DFT results

At the r²SCAN level, CsCu3Zn2V2O10Cl (space group C2) shows a theoretical E$_g$ (direct) of 1.29 eV.
At the HSE level, Cs$_3$RbW$_2$S$_8$ (cesium rubidium tungsten sulfide) (space group #164) shows a theoretical E$_g$ (direct) of 3.06 eV, a theoretical E$_g$ (with SOC) of 3.03 eV and a theoretical direct gap E$_g$,dir with spin-orbit coupling included of 3.05 eV.
According to HSE, UCl3·6H2O (space group P2/c) has a theoretical E$_g$ (direct) of 2.81 eV.
According to HSE, Bi$_4$P$_6$S$_{18}$ (space group #14) has a theoretical E$_g$ (direct) of 2.46 eV, a theoretical E$_g$ (with SOC) of 2.02 eV and a theoretical direct gap E$_g$,dir with spin-orbit coupling included of 2.02 eV.
According to HSE, GeO (space group P212121) has a theoretical E$_g$ (direct) of 1.66 eV and a theoretical E$_g$ (with SOC) of 1.64 eV.
According to HSE, LiAc$_2$WO$_6$ (lithium actinium tungsten oxide) (space group #14) has a theoretical E$_g$ (direct) of 1.69 eV.
In the lab, Al2Te3 (hexagonal, P63mc) shows a band gap of 2.3 eV. In the lab, Al2Te3 (phase not stated) shows a band gap of 2.4 eV. At the r²SCAN+rVV10 level, aluminium telluride (space group #9) shows a theoretical E$_g$ (direct) of 1.85 eV and a theoretical E$_g$ (with SOC) of 1.63 eV.
At the HSE level, Au$_3$ClLa$_4$O$_4$ (space group #38) shows a theoretical E$_g$ (direct) of 2.02 eV, a theoretical E$_g$ (with SOC) of 1.35 eV and a theoretical direct gap E$_g$,dir with spin-orbit coupling included of 1.93 eV.
According to HSE, CsIn$_2$PuI$_6$ (cesium indium plutonium iodide) (space group #1) has a theoretical E$_g$ (direct) of 1.89 eV.
At the r²SCAN level, Ba2ErRuO6 (space group Fm-3m) (remark: 4f levels left out) shows a theoretical E$_g$ (direct) of 1.11 eV.
According to HSE, K$_2$VBr$_6$ (potassium vanadium bromide) (space group #12) has a theoretical E$_g$ (direct) of 1.67 eV.
According to r²SCAN, Ag$_4$S$_4$Si (space group #5) has a theoretical E$_g$ (direct) of 1.16 eV.